- amorphous WO3 with 4.1 OH per nm² (a model of tungsten's native oxide) versus amorphous SiO2 with 4.1 OH per nm², initial uptake of trichloro(cyclopentadienyl)hafnium with no inhibitor, precursor at 10 Pa: transition-state theory on ωB97M-V//r2SCAN+rVV10 (no better than guessing on published processes) (remark: r2SCAN+rVV10 missed its lab check on sticking probabilities; first steps on ideal surfaces, not a film's selectivity; one patch of a glass that a learned potential made; the slab has a lower form; this approach missed its lab check on selectivity; uptake on SiO2 may be too low) log10 of the uptake rate on oxidised W over that on SiO2 (150 °C) 1.6, log10 of the uptake rate on oxidised W over that on SiO2 (250 °C) 1.4, log10 of the uptake rate on oxidised W over that on SiO2 (350 °C) 1.1